With PET-OMat-S (machine-learned potential), we obtain for TaNbRu6 in P4/mmm ((100) biaxial strain, ε = -0.75%) an energy relative to the unstrained cell of 1.684 meV/atom and a mean in-plane stress, positive in tension of -2.465 GPa. With DFT-r2SCAN, we obtain for MoSiC2 in P3m1 (+2% biaxial strain in the (10-10) plane) a lowest optical phonon at the zone centre (negative if imaginary) of 166.5 cm⁻¹. With DFT (LDA), we obtain for Fe2Ni in P-3m1 a density of states within about 0.2 eV of the Fermi level of 1.365 states/eV per atom, a mean Fermi velocity of 2.446 10⁵ m/s, a spin polarisation near the Fermi level of -10.06 % and a largest spin moment on one atom of 2.228 μB. With SevenNet-0 (machine-learned potential), we obtain for LaLuAl2O6 in P4/mmm a volume of 10.5 Å³ per atom.